Calculated properties

At the LAK on r2SCAN geometries level, interstitial H (charge 0; as H on metal; nearest metals Zn at 1.8 Å, Zn at 2.0 Å, In at 2.3 Å, Ga at 2.7 Å and Ga at 3.1 Å) in a-InGaZnO4 obtained at a quenching rate of 270 K ps⁻¹ (remark: not checked against measurements; a learned potential made the glass; this form is never the stable one in HSE06) shows an overall ESR hyperfine broadening from In, Ga and H nuclei (standard deviation σ) of 18.0 mT, an rms EPR linewidth ΔB_rms (whole pattern, In, Ga and H hyperfine structure, top-contributing nucleus left out) of 12.5 mT and a spin participation ratio (as a fraction of a cell of about 170 atoms) of 0.043.